Calculated properties

rSCAN predicts that AgCuN (P-6m2) has a density of states within about 0.2 eV of the Fermi energy of 0.378 states/eV per atom and a Fermi-surface average of vF of 5.457 10⁵ m/s.
PBEsol gives Hf2TiWO8 (Pmmm) ([100] axis strained uniaxially by +0.8%) a cell volume per atom of 11.7 Å3/atom.
vdW-DF2 gives ordered LiCl0.75Br0.25 (Cmmm) an electron band mass of 0.44 m_0.
PBE+D3(BJ) gives δ-molybdenum mononitride (P6_3mc) an a-axis lattice constant of 5.694 Å, a cell length c of 5.646 Å, a calculated density of 9.214 g/cm3, a mean NN distance of 2.139 Å and a shortest Mo–X distance (X any atom) of 2.124 Å. Experiment gives it a = 5.725, c = 5.608 Å (hexagonal, superstructure cell with doubled axes). Experiment gives MoN (phase not stated) a density of 9180 kg/m³.
SevenNet-l3i5 (machine-learned potential) gives ZrTi6N7 (C2/m) (ε_biax = +0.75% in the (001) plane) a cell volume per atom of 10.1 Å3/atom.
PBE+D3(BJ) gives PbMgSe2 (P-6m2) (remark: doubtful) a density of states within about 0.2 eV of the Fermi energy of 0.235 states/eV per atom.
PBE gives cubic lead(II) zirconate a bulk modulus B of 157 GPa. Experiment gives PbZrO3 (Pbam) a bulk modulus of 102 GPa.
rVV10 predicts that a 2D form of MoSeTe (remark: doubtful: it includes the strain energy of another functional's geometry) has a formation energy from the elements of -0.06 eV per atom.
HSE03 predicts that a 2D form of iron trichloride (FeCl3) has a calculated smallest valence-to-conduction band gap at the same k-point of 2.773 eV and a largest local spin magnetic moment μ_spin of 4.088 Bohr magnetons.
PBEsol gives CuPt-ordered Ga0.5Al0.5As ([0001] axis strained uniaxially by -0.75%) a cell volume per atom of 22.9 Å3/atom.
PBEsol predicts that ordered AlP0.5As0.5 (R3m) has an elastic stiffness c13 of 42.18 GPa, an elastic stiffness c33 of 153.4 GPa and an elastic stiffness c44 of 37.42 GPa.
PBE+D3(BJ) predicts that Al4Te3 (R-3m) has a formation energy from the elements of -0.10 eV per atom.